First-principles data

formula	symmetry	case	theory	remark	result
a-Al2O3 with a surface OH coverage of 7.2 per nm²	-	reaction SiHCl3 → SiHCl2* + Cl*, 1.11 nm² cell, gas at 10 Pa	transition-state theory on rev-vdW-DF2//r2SCAN+rVV10	this method missed its lab check on sticking probabilities; includes a surface proton's move; one patch of a glass that a learned potential made; other bonds change too; the slab has a lower form; with estimated vibrations	log10 of the rate constant from the adsorbed state in s⁻¹ at 250 °C 10.5
clean tantalum (110) surface	-	ordered monolayer of the phosphonic acid C12H27O3P (R-PO(OH)2 → RPO3H* + ½ H2, R = dodecyl), 5.21 molecules per nm², 2 per cell	BEEF-vdW on rev-vdW-DF2 geometries	this kind of calculation missed its lab check; such changes were mostly too negative	change in work function after coating (Δφ) -2.66 eV
OSiO* → SiO* + O* on Al/Ni-terminated NiAl(110)	-	-	optB88-vdW//rev-vdW-DF2	the same calculation in rev-vdW-DF2 missed its lab check	forward barrier E_a,fwd, referenced to the adsorbed reactant 0.82 eV
a-In-Ga-O (cation ratio In:Ga = 1:1)	-	O atom (neighbours Ga at 1.97 Å (which has 5 O), In at 2.13 Å (6 O), In at 2.19 Å (6 O); 2.42 Å from the defect) at interstitial H (charge -1; as H on metal; nearest metals Ga at 1.6 Å, Ga at 2.0 Å, Ga at 2.8 Å, In at 3.2 Å and In at 3.2 Å)	HSE06 on r2SCAN geometries	such values missed their lab check; a learned potential made the glass; usually not the lowest form at this charge	¹⁷O quadrupole coupling C_Q (eQV_zz/h) 3.76 MHz; asymmetry parameter of the nuclear quadrupole interaction 0.27
Ru-for-Ti substitution in amorphous TiN	-	mean over sites	RPBE on r2SCAN geometries	not checked against measurements; a learned potential made the glass; some hops don't start from their lowest state; the electronic state varies in some hops; sites were chosen for an easy hop of the host's atom	hopping barrier to a neighbouring vacant Ti site 1.12 eV
clean Si(001)-(2×1) surface with rebonded SB step edges	-	reaction SiH3Cl(g) → SiH2Cl* + H* (dissociative adsorption) at the two atoms of the upper terrace's last dimer (bare Si and bare Si), 4.73 nm² cell	r2SCAN+rVV10	not checked against measurements; the steps were kept buckled, though a level form with spins is lower in some methods	adsorption energy before reaction, E(adsorbed) − E(separated) -0.36 eV; overall reaction energy, from the separated reactants to the product -2.18 eV
one Pd atom on free-standing monolayer h-BN with a single B vacancy, at 4% biaxial tension	-	-	rev-vdW-DF2 on r2SCAN+rVV10 geometries	not checked against measurements; leaving the opening costs more	barrier to cross the sheet from its landing position 1.01 eV
AlN	P63mc, hexagonal	Zr_Al at the (0001) I2 stacking fault, charge +1	r²SCAN	not checked against measurements	dopant segregation energy at the site closest to the fault plane, taken from the side of the polar fault with the lower dopant energy, negative values meaning segregation is favored 0.378 eV; minimum segregation energy over sites near the planar fault, for the side of the polar fault on which the defect has the lower energy, negative if bound to the fault 0.013 eV
ScGe2	Cmcm, orthorhombic	-	TASK	not checked against measurements	ρλ along the a axis at constant λ 13.1 ×10⁻¹⁶ Ω m²; b-axis ρ₀λ figure of merit in the constant-mean-free-path approximation 19.4 ×10⁻¹⁶ Ω m²; resistivity–mean free path product for transport along c, constant-λ approximation 9.52 ×10⁻¹⁶ Ω m²; ρλ averaged over directions at constant λ 12.9 ×10⁻¹⁶ Ω m²
the gas-phase dissociative electron attachment e⁻ + SiH2(NCO) → SiH2 + NCO⁻	-	-	ωB97M-V//ωB97X-D3(BJ)	not checked against measurements	thermodynamic threshold (T = 0 K) 0.39 eV
Rh(C2H5)F3 adsorbed on Al/Rh-terminated RhAl(110)	-	-	rev-vdW-DF2	this method missed its lab check	ΔE_f [Rh(s), CH4(g), HF(g), H2(g) reference] -0.10 eV
interstitial hydrogen in amorphous indium gallium zinc oxide (In:Ga:Zn = 1:4:1)	-	174-atom sample no. 8, Fermi level at the conduction band minimum, against ½H2	HISS	a learned potential made the glass; not checked against measurements; includes a lasting rearrangement of the glass	ΔE_f of OH adjacent to two trapped electrons at its lowest-energy site (q = -1) -0.62 eV